First-principles data

| formula | system | method | remark | highest-frequency H vibrational mode (harmonic) [cm⁻¹] | H Bader charge [e] |
|---|---|---|---|---|---|
| V_O + 1H defect complex in low-density a-InGaZnO4, ρ = 4.75 g cm⁻³ | charge -1, with H bonded to Zn at 1.55 Å, and 2.53 Å from the nearest O | r²SCAN | a learned potential made the glass; this method's wavenumbers just missed their lab check | 1824 | -0.39 |